[DD-r²SCAN] monoclinic HfO2 (P21/c), interstitial F next to interstitial H, net spin 1 μB at charge +1 and 0 μB at charge 0 (remark: such barriers missed their lab check, and real ones can be far lower): classical capture barrier from the configuration-coordinate curves (electron capture at charge +1) = 1.80 eV